Within LDA, Al-Ta co-doped Pbcn HfO<sub>2</sub> (6.25 cat.% Al, 6.25 cat.% Ta) (clamped to the polar phase's (001) plane at -2% biaxial strain, in its own lowest orientation, one quasi-random Hf28Al2Ta2O64 cell) (remark: not checked against measurements) is found to have an energy relative to the polar Pca21 film of 43.8 meV per formula unit.
Within TASK, interstitial O near the interface of Al2O3 on GaN(0001) (3.2 Å into the GaN from interface 1, the Ga face, (0001), of GaN against Al2O3, bonded to 4 Ga at charge +2, bonded to 2 Ga + 1 N at charge 0) (remark: one site in one model; includes a wider rearrangement of the stack; the defect moves or rebonds away from this site; the same calculation in HSE06 missed its lab check) is found to have an effective correlation energy U (charge +1) of -0.32 eV.
Within ωB97M-V/SMD//B3LYP-D4, the oxidation of the Si-Si bond in the silicon cluster model SiHF<sub>2</sub>-SiH<sub>3</sub> by aqueous H<sub>2</sub>O<sub>2</sub>/NH<sub>3</sub> (3 further explicit waters, etchant at 1 mol/L, its parts already together, multistep oxidation) (remark: this method missed its lab check) is found to have a Gibbs energy barrier at 25 °C (largest rise from the reactants or any minimum reached first) of 32.3 kJ/mol and a log10 of the Eyring rate per bond in s⁻¹ (25 °C, 1 mol/L of preassociated etchant) of 7.1.
Within HISS, interstitial O in amorphous In-Ga-Zn oxide (In:Ga:Zn = 1:1:2) (at a site where it rests at charge 0 as a peroxide ion, with O bonded to In at 2.17 Å, Zn at 2.25 Å, In at 2.31 Å, and O bonded to Zn at 1.95 Å, In at 2.12 Å) (remark: a learned potential made the glass; not checked against measurements, and a related check on crystals missed; a single hole may be bound too weakly; one site in one model) is found to have a transition level below conduction band (0/-1) of 1.11 eV, a transition level below conduction band (-1/-2) of 2.21 eV, a transition level above valence band (0/-1) of 2.26 eV and a transition level above valence band (-1/-2) of 1.16 eV.
CH<sub>2</sub>OH on Cl-precovered Ir(111) (7.8 Cl/nm²) (1.03 nm² cell) was studied in optB88-vdW//rev-vdW-DF2 (remark: the same calculation in rev-vdW-DF2 missed its lab check on clean surfaces; the layer rearranges into a higher form than its reference, and a lower one may exist; the search may have missed a lower arrangement of the layer), where its formation energy (against CH4(g), H2O(g) and H2(g)) equals 1.17 eV and its change in adsorption energy from the clean surface (positive if weaker) equals 0.43 eV.
Within LC-ωPBE-D3(BJ)/SMD//B3LYP-D4 with no outer waters, the aqueous conversion of [TaO(C7H4O3)(OH)2(H2O)]⁻ (distorted octahedral, singlet, ligand bound by 1 carboxyl O and 1 phenolic O) to [Ta(C7H4O3)(OH)4]⁻ (octahedral, singlet, ligand bound by 1 carboxyl O and 1 phenolic O) (balanced by liquid water; ligand, in any protonation state: salicylate) (remark: not checked against measurements) is found to have a standard Gibbs energy change at 25 °C of -3.2 kJ/mol.
Within harmonic transition-state theory on optB88-vdW//rev-vdW-DF2, HCOOH(ads) → COOH(ads) + H(ads) on Mo(321) at a Cl precoverage of 7.2 nm⁻² (1.11 nm² cell) (remark: the same calculation in rev-vdW-DF2 missed its lab check on clean surfaces' barriers; the barrier may be too high, as the path starts above the reactants' lowest state; any barrier to entering the layer is left out) is found to have a log10 of the reaction probability per collision from the gas (300 °C, if the layer doesn't block it) of -1.6.
a 6-atom Fe cluster on hydroxylated monoclinic HfO<sub>2</sub>(-111), with 2.3 terminal OH and 2.3 bridging OH per nm² (unreacted with the surface) was studied in rev-vdW-DF2 (remark: the same calculation in r2SCAN+rVV10 missed its lab check; rests on an intact structure that is metastable against reacting with the surface; the flat form isn't level), where its energy of the heaped or upright form less the flat-lying form equals -1.65 eV.
Se on O's site in beta-Ga2O3 (C2/m) (charge +1, spin 1/2, on the O site with 3 Ga at a mean 1.91 Å, about C1 symmetry, nucleus: Ga with 4 O at 1.82 to 1.88 Å, 2.99 Å from the atom with the most spin) was studied in DD-PBE0 on HSE06 geometries (remark: this charge is never the stable one; the isotropic part lacks core polarization), where its isotropic ⁶⁹Ga hyperfine coupling a equals -34.4 MHz and its axial ⁶⁹Ga hyperfine coupling b (A∥ = a + 2b) equals -0.83 MHz.
The reaction Zn-O + CH3OH → Zn-OCH3 + H-O of one molecule with one Zn-O bond in vitreous Zn<sub>2</sub>SiO<sub>4</sub> (at one 2.05 Å bond picked for a low transition state and for a low product, with the attacked Zn bonded to 4 O, and the leaving O to 1 Si and 2 Zn at angles of 121° and 122° to the bond) was studied in PBE0-D3(BJ) on r2SCAN+rVV10 geometries (remark: a learned potential made the glass), where its calculated gap of the cell at Γ (before the molecule comes) equals 4.85 eV, its calculated gap of the cell at Γ (with the molecule beside it, before it reacts) equals 4.92 eV, its calculated gap of the cell at Γ (at the transition state) equals 4.96 eV and its calculated gap of the cell at Γ (in the product) equals 4.96 eV.
gaseous SeH(NEt2) (name: (diethylamido)hydridoselenium) was studied in ωB97M-V//ωB97X-D3(BJ) (remark: not checked against measurements; the ion is at best metastable), where its adiabatic ionization energy equals 7.49 eV.
Within PBEsol, Sn interface diffusion at the Ru(0001) ∥ TiN(111) CSL interface (Ti termination) (matched at 16:13 surface cells, rotated by 13.9°, TiN strained by 0.3% and 0.3%) (remark: the same calculation in r2SCAN missed its lab check; an idealized interface) is found to have an energy of the substitutional Sn above the most stable state of Sn there of 0.00 eV and an energy of the pair of substitutional Sn and a vacancy on Ru sites above the most stable state of Sn there of 1.46 eV.
Within HSE06, NH<sub>2</sub>-for-Te substitution in a suspended 2H-MoTe<sub>2</sub> monolayer is found to have a highest stable charge of 1 e and a lowest stable charge of -1 e.
Within HISS, the S<sub>Si</sub>-O<sub>i</sub> complex in c-Si (net spin 0 μB at charge +2 and 1 μB at charge +1) is found to have a mass-weighted displacement ΔQ between the charge states (+2/+1) of 2.78 amu^½ Å and a largest displacement of an atom between the charge states (+2/+1) of 0.30 Å.
the third transition state in the aqueous cleavage of the Nb-N bond of NbO(OH)2-NHNbO(OH)2 (a cluster model of the oxidised surface of a nitride of Nb) by H2O2 (keeping its O-O bond) (3 further explicit waters, etchant at 1 mol/L, a path on which the metal first binds the new group; at this point: Nb-N breaks and H transfer) was studied in B3LYP-D4/C-PCM, where its Nb-N distance (bond to the leaving group) equals 2.588 Å and its magnitude of the imaginary frequency equals 552 cm-1.
Within r2SCAN+rVV10, the reaction H* + H* → H2(g) (recombinative desorption) at two top atoms that face each other across a trough (In-H and Sb-H) on otherwise clean InSb(110) (1.80 nm² cell) (remark: this method missed its lab check on barriers) is found to have an activation barrier of 0.59 eV and a reverse barrier (from the adsorbed products) of 1.30 eV.
Within r2SCAN, F bound to the C vacancy in molybdenum carbide Mo<sub>2</sub>C (Pbcn) (F next to 4 Mo and 2 C, including the vacancy's formation, F taken from HF with release of H2, removed C referred to the pure element) (remark: not checked against measurements) is found to have a solution energy (without zero-point energy) of 3.42 eV and a solution energy (with zero-point energy) of 3.39 eV.
An O atom (bonded to C and Si, and to Ti of the surface; one of 2 alike) of intact adsorbed Si(OEt)4 on bare C54-phase TiSi<sub>2</sub>(001) (coverage 0.64 per nm²) was studied in r2SCAN on r2SCAN+rVV10 geometries (remark: the thin slab distorts; the surface is metastable, as it has a lower form), where its Bader charge of O (ground state) equals -1.31 e, its Bader charge of O (with the core hole, counting its charge) equals -0.80 e, its adsorbate's gain of Bader electrons with the core hole (which overstates the charge transfer) equals 0.59 and its range of the initial-state O 1s shifts over the like atoms (highest less lowest) equals 0.13 eV.
Within r2SCAN+rVV10, an N atom (bonded to H and 2 C, and to Cu of the surface) of intact adsorbed HNEtMe on bare (111)-oriented copper surface (coverage 1.14 per nm²) is found to have a bond length N-H of 1.02 Å, a shortest bond length N-C of 1.47 Å, a longest bond length N-C of 1.48 Å, a bond length N-Cu (to the surface) of 2.13 Å and a height above the adsorbate-free surface's top heavy atom of 2.3 Å.
the gas-phase dissociation Cu(nacnac)(SMe2)⁺ → Cu(SMe2)⁺ + nacnac (nacnac: N,N'-dimethyl-2,4-pentanediiminato) was studied in ωB97M-V//ωB97X-D3(BJ) (remark: not checked against measurements), where its dissociation energy at 0 K equals 3.42 eV.
a regular Si-O bond near the o-Hf<sub>0.5</sub>Zr<sub>0.5</sub>O<sub>2</sub>(100)/a-SiO<sub>2</sub> interface (0.1 Å into the amorphous SiO2 from interface 2, total charge 0, reaction: among the atoms of Si-O + H2, a step that breaks Si-O and H-H and forms Zr-O, Si-H and O-H) was studied in r2SCAN (remark: one path at one site in one model; not checked against measurements), where its reaction energy (final less initial state) equals 1.88 eV.
Within ωB97X-D3(BJ), the gas-phase reaction between Sn(CH<sub>3</sub>)<sub>4</sub> and atomic H yielding Sn(CH<sub>2</sub>)(CH<sub>3</sub>)<sub>3</sub> and H<sub>2</sub> by abstraction is found to have a reaction entropy at 298 K and 1 bar of 50.4 J/(mol K) and a zero-point contribution to the reaction enthalpy of -10.0 kJ/mol.
Tc<sub>Ti</sub> in rutile TiO<sub>2</sub> (P4<sub>2</sub>/mnm) (charge -2, spin 3/2, about Cs symmetry) was studied in PBEsol on HSE06 geometries (remark: this charge is never the stable one), where its net spin on all the O atoms equals 0.43 electrons, its net spin on all the Tc atoms equals 1.49 electrons and its net spin on all the Ti atoms equals 1.08 electrons.
Within RPBE//rev-vdW-DF2, the surface reaction CpAl(CH<sub>3</sub>CH(CH<sub>2</sub>)CH<sub>3</sub>)2(ads) → CpAl(CH<sub>3</sub>CH(CH<sub>2</sub>)CH<sub>3</sub>)(ads) + CH<sub>3</sub>CH(CH<sub>2</sub>)CH<sub>3</sub>(ads) on Al/Ru-terminated RuAl(110) (remark: an adsorbate's ring lies on the surface, and has nearly left its metal; the barrier may be too low, as DFT didn't follow the whole path) is found to have an activation barrier from the adsorbed reactant of 0.54 eV.